Calculated properties

CsK₃Ag₂As₂ (cesium potassium silver arsenide) (#6) by r2SCAN+rVV10 shifted to the HSE06 gap -> refractive index at long wavelengths 2.59, electronic permittivity 6.72, refractive index at 589 nm 3.32, birefringence at long wavelengths 0.409, birefringence at 589 nm 1.022, onset of direct absorption at 1 per μm 1.95 eV